{"formula": "Cu2IO6", "sg": "P42/mnm", "xc": "r²SCAN+rVV10", "net spin moment [μB per atom]": 0.00}
{"formula": "aragonite-type lead(II) carbonate", "xc": "r²SCAN+rVV10", "volumetric mass density [g/cc]": 6.73, "energy relative to the most stable decomposition products [meV/atom]": -84, "cohesive energy per atom [eV/atom]": 5.40, "measured": "density 6.5 g/cm³ (cerussite, approximate value), cohesive energy 2358.3 kJ/mol (298 K)"}